formula & space group & system & method & result \\
\hline
YPt2Ge2 & Fmmm & no spin & r2SCAN & crystallographic density Dx 11.10 g/cc; cohesive energy of the solid 5.54 eV/atom; Fermi-level density of states 0.323 per eV per atom \\
WF₃ (tungsten trifluoride) & P6₃/mcm & - & r²SCAN+rVV10 & crystallographic density Dx 7.16 g/cc; formation energy ΔEcp relative to the most competing phases 495 meV atom⁻¹; cohesive energy of the solid 4.81 eV/atom \\
Sr2CuTcO5 & Pmmm & - & r2SCAN & crystallographic density Dx 5.84 g/cc; formation energy ΔEcp relative to the most competing phases 51 meV atom⁻¹; cohesive energy of the solid 5.26 eV/atom; Fermi-level density of states 0.12 per eV per atom \\
KLiF₂ & P4₁2₁2 & - & r2SCAN & crystallographic density Dx 2.45 g/cc; cohesive energy of the solid 4.04 eV/atom \\